{"formula": "S-decorated O vacancy near the interface of amorphous HfO2 on amorphous In3GaZn2O8", "case": "0.1 Å into the a-HfO2 from interface 1", "xc": "DFT-r2SCAN", "remark": "one site in one model; shallow levels aren't counted; includes a wider rearrangement of the stack", "stable charge with the Fermi level at the VBM of amorphous In3GaZn2O8 [e]": 4, "stable charge with the Fermi level at the CBM of amorphous In3GaZn2O8 [e]": 0.00}